Calculated properties

Crystal & Space group & Case & Theory & Mean atomic volume [Å³/atom] \\
\hline
VZrSiN & R3m & - & PET-OMat-S (machine-learned potential) & 13.6 \\
PtPdSi2 & Pmc21 & +3.6% biaxial strain in the (010) plane & DFT (PBE) & 15.8 \\
AlGaO$_3$ & R32 & at 5 GPa & PET-OMAD-S (machine-learned potential) & 8.9 \\
GaSc$_4$YN$_6$ & Cm & -0.5% biaxial strain in the (100) plane & DFT (PBEsol) & 11.5 \\